First-principles data

crystal & space group & system & functional & result & experiment \\
\hline
claudetite (arsenic trioxide) & P2$_{1}$/c & - & r2SCAN, of the electrons alone, at long wavelengths & birefringence 0.122; refractive index 1.938 & size of the birefringence = 0.14 (claudetite, greatest minus least index), refractive index = 1.92 (claudetite, at 589 nm, anisotropic crystal) \\
platinum diselenide & Fd$\bar{3}$m & temperature: 300 & Boltzmann equation in r2SCAN & mean lattice thermal conductivity in r2SCAN at 300 K 24.5 W/(m K); lattice thermal conductivity in its worst direction at 300 K by the Boltzmann equation in r2SCAN 24.51 W/(m K); ratio of the best direction's lattice thermal conductivity to the worst's at 300 K by the Boltzmann equation in r2SCAN 1.00; mean width of the phonons, as a share of their frequency, at 300 K by the Boltzmann equation in r2SCAN 0.25 %; share of the lattice thermal conductivity that is tunnelling between modes at 300 K by the Boltzmann equation in r2SCAN 0.81 % & PtSe2 (P-3m1): thermal conductivity = 38.9 W/(m K) (in the basal plane, 42 nm thick flake, from Eg mode, optothermal Raman) \\
Ba2Pd & P-3m1 & (01-13) surface & r²SCAN & work function 2.21 eV & - \\
lead metaniobate & C2/c & - & G0W0@r2SCAN (with r2SCAN's spin-orbit coupling added) & calculated least direct gap by G0W0 with spin-orbit coupling 4.44 eV; calculated excess of the least direct gap over the band gap by G0W0 with spin-orbit coupling 0.02 eV & - \\
cinnabar-type mercury selenide & - & - & HSEsol & electronic permittivity 9.41; lowest optical vibration at Γ 24 cm⁻¹; highest vibration at Γ, with the longitudinal shift 240 cm⁻¹ & HgSe (zincblende, F-43m): electronic permittivity = 15.9 \\
Na3B7O12 & F-43c & - & r²SCAN & energy of formation -2.51 eV/atom & - \\
FeCo14Ge & P4/mmm & - & r²SCAN & net moment 1.73 μB/atom & - \\
magnesium sulfide & P4$_{2}$/mnm & - & r²SCAN & density 1.98 g/cm³; energy above competing phases 51 meV/atom; cohesive energy 3.96 eV/atom & MgS (Fm-3m): density = 2.68 g/cm³ (pycnometry), cohesive energy = 185 kcal/mol (six-coordinate structure) \\
RbHg3Cd3GeAs3S12 & R3 & - & r²SCAN & shear modulus 12 GPa; Young's modulus 30 GPa & - \\
BeSiS3 & C2221 & - & HSE & calculated band gap 3.68 eV & - \\
zinc germanate & Fd$\bar{3}$m & temperature: 300 & Boltzmann equation in PET-MAD, on a structure that the potential relaxed and DFT didn't & mean lattice thermal conductivity at 300 K by the Boltzmann equation in a learned potential 11.49 W/(m K); lattice thermal conductivity in its best direction at 300 K by the Boltzmann equation in a learned potential 11.49 W/(m K); lattice thermal conductivity in its worst direction at 300 K by the Boltzmann equation in a learned potential 11.49 W/(m K); ratio of the best direction's lattice thermal conductivity to the worst's at 300 K by the Boltzmann equation in a learned potential 1.00; mean lattice thermal conductivity with one isotope of each element at 300 K by the Boltzmann equation in a learned potential 11.76 W/(m K); mean width of the phonons, as a share of their frequency, at 300 K by the Boltzmann equation in a learned potential 2.62 % & - \\
pyrochlore gadolinium stannate & - & - & r²SCAN & net moment 0.00 μB/atom & - \\